First-principles data

Compound; Space group; Case; Functional; Remark; Specific surface energy [J/m²]
C1 Sb2 Ti6(101); Fm3̄m; 19.1 Å film; r²SCAN; -; 1.41
Co1 Hf2 Sn1(010); P2₁/m; 7.2 Å film; r²SCAN; -; 1.75
Po1 Y1(001); Fm3̄m; 9.4 Å film; HISS; doubtful: it includes the strain energy of another functional's geometry; 0.30
C2 S1 Sc4 Se1(112̄0); P6̄m2; 5.2 Å film; HSE; doubtful: it includes the strain energy of another functional's geometry; 1.77
SrCa2Te3; Immm; (010) surface, 6.4 Å film; r²SCAN; -; 0.32
Fe1 Ti2(001); I4/mmm; 9.4 Å film; r2SCAN+SOC; doubtful; 1.66
PtB; P-3m1; (10-10) surface, 10.6 Å film; r2SCAN+SOC; -; 1.64
Au1 Ca6 Sb2(101̄0); P6̄2m; 7.1 Å film; r²SCAN; -; 0.61